DFT results

V5AlC2 (Immm) was studied in HSE06, where its calculated bandgap energy equals 0.00 eV.
Within r2SCAN, Sc2Ta3Ge4 (Pnma) is found to have a B0 of 154 GPa.